Simulation summary

| formula | symmetry | system | method | remark | result |
|---|---|---|---|---|---|
| initially bare anatase TiO2(101), after adsorbing 7.8 HCl per nm² | - | 1.16 nm² cell | r2SCAN+rVV10 | from a provisional projection | arithmetic mean of the Cl-Ti ICOHP over added Cl atoms bonded to 1 Ti -4.19 eV; average covalent bond order ICOBI between Cl and Ti for newly added Cl bonded to 1 Ti 0.85 |
| a-SiC:H with 42 at.% H (modeled as Si40C44H60) | - | reaction Si-C + NH3 → Si-NH2 + H-C of one molecule with one Si-C bond, at one 1.91 Å bond picked for a low transition state and for a low product, with the attacked Si bonded to 1 H and 3 C, and the leaving C to 1 H and 3 Si at angles of 101°, 103° and 131° to the bond | r2SCAN on r2SCAN+rVV10 geometries | not checked against measurements; the glass is a bond-switching model | pre-reactive complex energy relative to the separated reactants (free molecule and empty glass) 0.29 eV |
| β-silicon nitride | - | N vacancy defect, on the N site with 3 Si neighbours at a mean 1.74 Å, net spin 0 μB at charge -1 and 1 μB at charge -2, in a metastable form at charge -2 | HSE | such energies were too low in their lab check | vertical optical transition energy for electron ionization at q = -2 1.59 eV; vertical emission energy for radiative hole capture at charge state -2 4.18 eV |
| bimolecular oxidative-addition reaction between CuCl(g) and N2H4(g) producing Cu(NH2)2Cl(g) | - | - | ωB97X-D3(BJ) | - | Cu partial charge in the first reactant (Hirshfeld scheme) 0.42 e; length of the N-N bond of the second reactant that undergoes reaction 1.42 Å; MBO(N–N) for the reacting bond in the second reactant 1.08; Hirshfeld charge q(N) at the reaction centre of the second reactant -0.23 e |
| Al3Sc | Pm-3m | N trapped at a vacancy of Sc | r2SCAN+rVV10 on rescaled r2SCAN geometries | not checked against measurements | base-10 logarithm of the number of vacancies per host atom needed to bind half of the nitrogen atoms at 100 °C -4.5; base-10 logarithm of the number of vacancies per host atom needed to bind half of the nitrogen atoms at 400 °C -2.9; base-10 logarithm of the number of vacancies per host atom needed to bind half of the nitrogen atoms at 800 °C -2.1 |
| zinc-blende BP | F-43m | H on P's site, neutral, H relaxed off the site | r2SCAN + T-matrix and Boltzmann transport | this method missed its lab check | defect concentration for a 10% reduction in lattice thermal conductivity at 300 K 2.5e+18 cm^-3; defect concentration for a 50% reduction in lattice thermal conductivity at 300 K 3.6e+19 cm^-3 |
| gas-phase dissociation Ti(C5Me5)(OMe)3⁺ → Ti(C5Me5)(OMe)2⁺ + OCH3 | - | - | ωB97M-V//ωB97X-D3(BJ) | not checked against measurements | dissociation energy D_0 2.46 eV |
| regular Si-Si bond + Cl near the SiO2/Si(001) interface (model 2) | - | 1.9 Å into the Si from interface 1 | HSE | one site in one model; this method missed its lab check | isotropic hyperfine coupling constant A_iso of the 29Si nucleus with the most spin density, charge state 0 -474.6 MHz |